Calculated properties

compound, space group, system, functional, remark, result
hexagonal La2CuZnSi2, "P-6m2, hexagonal", -, HSE, -, theoretical bandgap 0.00 eV
WZ indium phosphide, -, uniaxial strain ∥ [1-100]: +0.75%, r²SCAN, -, strain averaged over the two transverse directions -0.200 %
tetragonal Cu2SnGeP4, "I-4, tetragonal", -, r²SCAN, without LO-TO splitting, highest Γ-point phonon frequency 348 cm^-1
Ba2RuInO6, Fm-3m, -, AM05, not the ground state, largest local spin magnetic moment μ_spin 1.821 μB
Cs2PoI6, I4/m, "+4.5% biaxial strain in the (001) plane, other dimensions held", HSEsol, -, theoretical bandgap 2.42 eV
rhombohedral Ga4AlP3As2, "R3m, rhombohedral", -, MACE-MPA-0+D3(BJ) (machine-learned potential), without LO-TO splitting, highest Γ-point phonon frequency 422 cm^-1
orthorhombic HfNb5, "Cmmm, orthorhombic", in the TaNb5 lattice, GGA-PBEsol, -, lowest zone-center optical phonon frequency (negative if imaginary) 98.66 cm^-1
orthorhombic Mg2PtO4, "Cmmm, orthorhombic", -, TASK, -, harmonic mean of the directional hole effective masses 1.815 mₑ
L10 AuCu, P4/mmm, "+2% uniaxial strain along [100], other dimensions held", GGA-PBEsol, without LO-TO splitting, highest Γ-point phonon frequency 192 cm^-1
TaPdS2, R-3m, -, GGA-PBEsol, -, DOS near EF (about ±0.2 eV) 0.309 states/eV per atom; ⟨vF⟩ 5.115 10⁵ m/s; Hill shear modulus 51.66 GPa; polycrystalline Young's modulus (Hill) 136.5 GPa; single-crystal elastic constant C11 182.2 GPa; single-crystal elastic constant C12 48.82 GPa
monoclinic LaThN2I, "P2_1/m, monoclinic", pressurized to 1 GPa, r²SCAN, without LO-TO splitting, highest Γ-point phonon frequency 605 cm^-1
trigonal La3YAl8, "P3m1, trigonal", -, LDA (VWN), -, theoretical bandgap 0.00 eV